Computed values

CsHgBrI2 (P21/m), (110) surface, 10.2 Å film; HISS; electron affinity 3.38 eV
MgY2Te4 (110) (No. 12), film 12.2 angstroms in thickness; DFT (PBEsol); electron affinity 4.04 eV
CsTlZn2Sb2 (11-20) (No. 164), film 11.3 angstroms in thickness; PBEsol+U; electron affinity 3.07 eV
Cs2Al2P2S (010) (No. 12), film 5.9 angstroms in thickness; WC; electron affinity 2.27 eV
InBr3 (No. 12), two-dimensional crystal, 2L; HSE06+D3; electron affinity 4.07 eV
UPO4Cl (Cmcm), (001) surface, 7.0 Å film; PBEsol+U; electron affinity 3.58 eV
LaSeF (11-20) (No. 194), film 6.3 angstroms in thickness; DFT (PBEsol); electron affinity 2.81 eV
ordered Hg0.5Zn0.5O (110) (No. 122), film 7.0 angstroms in thickness; PBEsol+D3(BJ); electron affinity 4.79 eV